DFT results

Q: What does DFT-r2SCAN give for Sc5P4S (space group I4/mmm) (at 6 GPa)?
A: The volume is 17.6 Å³/atom.

Task: estimate the DFT-r2SCAN result for Ag1 Na1 Se1 (space group No. 67) (remark: doubtful: it relaxed to a cell whose proportions differ from the given one's by over 8%).
Answer: shear modulus (Hill average) 4.27 GPa, Young's modulus (Hill average) 12.14 GPa, Poisson's ratio (Hill average) 0.423, longitudinal speed of sound in a polycrystal 2.731 km/s and transverse speed of sound in a polycrystal 1.000 km/s

Task: estimate the PET-MAD-S 1.6 (machine-learned potential) result for Cl1 F1 H4 Rb6 (space group No. 12).
Answer: shear modulus (Hill average) 9.14 GPa, Young's modulus (Hill average) 22.59 GPa, Poisson's ratio (Hill average) 0.235, longitudinal speed of sound in a polycrystal 3.027 km/s, transverse speed of sound in a polycrystal 1.782 km/s and elastic Debye temperature 194.9 K

Task: estimate the HISS result for Ag6 Ni1 (space group No. 139).
Answer: calculated band gap 0.00 eV